First-principles data

monoclinic HfO2 (space group P21/c), Sr on Hf's site next to interstitial Cu, in its lowest form at each charge | r2SCAN (remark: not checked against measurements) | lowest principal value of the elastic dipole tensor for q = +1, EF = E_VBM (positive = expansive) 19.1 eV | median eigenvalue of Pij for q = +1 and EF = Ev (positive = lattice expansion) 24.1 eV | maximum eigenvalue of the elastic dipole tensor Pij for q = +1 and EF = E_VBM (positive = expansive) 34.1 eV